First-principles data

* Ru(0001) surface with a full monolayer of hydrogen adsorbed at fcc sites, RuO4 adsorbed, 1.01 nm² cell: r²SCAN+rVV10 (remark: not checked against measurements; a lower, reacted state exists; includes a rearrangement of the surface) molecular E_ads, negative for exothermic adsorption -1.07 eV
* (0001) surface of β-Si3N4 bearing 6.0 chlorine atoms and 6.0 NH groups per square nanometer, bis(ethylcyclopentadienyl)ruthenium adsorbed, 1.50 nm² cell: ωB97M-V//r²SCAN+rVV10 (remark: not checked against measurements) molecular E_ads, negative for exothermic adsorption -0.67 eV
* a-HfO2 slab with 6.7 surface OH per nm², Hf(NO3)4 adsorbed on a full inhibitor layer of aniline (bound by aniline + OH* → C6H6N* + H2O; 4.2 per nm²), less one molecule per cell,, 1.19 nm² cell: HSE06-D3(BJ)//r²SCAN+rVV10 (remark: not checked against measurements; one patch of a glass that a learned potential made) molecular E_ads, negative for exothermic adsorption -0.78 eV
* (0001)-oriented 4H-SiC whose topmost Si atoms each carry one chemisorbed H, MoCl5 adsorbed, 0.98 nm² cell: rev-vdW-DF2//r²SCAN+rVV10 (remark: not checked against measurements; on the hexagonally stacked one of this polytype's two terraces) molecular E_ads, negative for exothermic adsorption -0.35 eV
* amorphous SiO2 with 4.1 OH per nm², HfCl4 adsorbed on a full inhibitor layer of (dimethylamino)dimethyl(octyl)silane (bound by SiMe2(nOct)(NMe2) + H* → SiC10H23* + C2H7N; 2.8 per nm²), 1.45 nm² cell: optB88-vdW//r²SCAN+rVV10 (remark: not checked against measurements; one patch of a glass that a learned potential made; the slab has a lower form) molecular E_ads, negative for exothermic adsorption -0.82 eV
* hydrogen-terminated silicon (110) surface with one H atom on each topmost Si, bis(cyclopentadienyl)ruthenium adsorbed, 1.25 nm² cell: optB88-vdW//r²SCAN+rVV10 (remark: not checked against measurements) molecular E_ads, negative for exothermic adsorption -0.55 eV
* wurtzite-structure (B4) CoO(0001) with 5.7 bridging OH per nm², standing in for the native oxide of cobalt, MoO2Cl2 adsorbed on a full inhibitor layer of acetylacetone (enol) (bound by Hacac + OH* → C5H7O2* + H2O; 2.8 per nm²), 1.40 nm² cell: r²SCAN+rVV10 (remark: not checked against measurements; includes a rearrangement of the surface) molecular E_ads, negative for exothermic adsorption -2.55 eV
* pristine Pt(111), tetrakis(dimethylamido)hafnium adsorbed on a full inhibitor layer of butylphosphonic acid (bound by BuPO3H2 → PC4H10O3* + ½ H2; 4.8 per nm²), 1.67 nm² cell: optB88-vdW//r²SCAN+rVV10 (remark: not checked against measurements) molecular E_ads, negative for exothermic adsorption -1.38 eV